Calculated properties

C₆H₃I₂NO₃ (#2) by HSE06+D3 -> me* 3.67 m0
Cu₅Sn (#65), 16 GPa by LDA (VWN) -> average DOS within approximately ±0.2 eV of the Fermi level 0.270 states/eV per atom
CoGa₂Ir (#123) by r2SCAN+SOC -> magnetization M 0.1 μ_B/atom
Br₂Cl₄CsIrRb (#119) by PBEsol -> magnetization M 0.1 μ_B/atom
GaSCl (Amm2), +0.75% biaxial strain in the (001) plane by LDA (remark: doubtful: it relaxed to a cell whose proportions differ from the given one's by over 8%) -> strain energy 0.440 meV per atom, mean in-plane stress (negative in compression) 0.631 GPa
Ag₃Co₃CuIr (#115) by OFR2 -> average DOS within approximately ±0.2 eV of the Fermi level 0.955 states/eV per atom, spin polarization around the Fermi energy -66.54 %, largest on-site spin moment 1.929 μ_B
Si₂Ti₂V (#127), same cell size and shape as Hf₂VSi₂ by r2SCAN -> calculated energy band gap 0.0 eV
magnesium tetraboride (MgB₄) (#62), ε_biax = -1.2% in the (100) plane by HSE06 -> me* 0.44 m0
chromium(II) bromide (CrBr₂) (#36) by r2SCAN (remark: not the ground state) -> largest on-site spin moment 3.519 μ_B
silver indium sulfide (AgInS₂) (#156), same cell size and shape as AgInSe₂ by PBEsol -> mean carrier speed at the Fermi energy 2.834 10⁵ m/s
C₁₄H₁₄N₄Se₄ (#2) by HSE06+D3(BJ) -> calculated energy band gap 0.4 eV
vacancy-ordered double perovskite Rb2SeBr6 (Fm-3m), at 2 GPa by HSE06 -> calculated Eg^dir 2.716 eV, directionally averaged hole effective mass (harmonic mean) 1.360 m0